Computed values

clean (110) surface of tungsten, inhibitor layer of (dimethylamino)dimethyl(octyl)silane (bound by SiMe2(nOct)(NMe2) → SiC11H26N* + CH3*), 1.48 nm² cell, 0.7 molecules per nm² | r2SCAN+rVV10 (remark: this form may be reached only by further steps) | mean d_Si-W at the adsorbate-surface interface: 2.71 angstrom | mean d_N-W at the adsorbate-surface interface: 2.27 angstrom | average Bader partial charge of the largest surface-bound fragment of a molecule: -0.46 e | inhibitor-induced change in the dipole moment of the cell, relative to the uninhibited surface, positive if its positive end points away from the surface: 1.14 e Å